DFT results

Calculations on O-deficient site (V_O) with 2 H added, close to the a-HfO2/a-SiO2 interface (5.5 Å deep in a-SiO2, measured from interface 1) with HISS (remark: one site in one model; shallow levels aren't counted; the passivant doesn't stay bonded at the defect; its depth differs with its charge) yield a stable charge state at the a-HfO2 VBM of 4 e and an equilibrium defect charge in the n-type limit, EF = EC of amorphous HfO2 of 0.00 e. With TASK, we obtain for H interstitial near the amorphous HfO2/amorphous Al2O3 interface (5.8 Å from interface 1 in a-HfO2, bonded to 1 O for q = +1 and to 3 Hf for q = -1) (remark: one site in one model; shallow levels aren't counted; its depth differs with its charge) a stable charge state at the a-HfO2 VBM of 1 e and an equilibrium defect charge in the n-type limit, EF = EC of amorphous HfO2 of -1 e.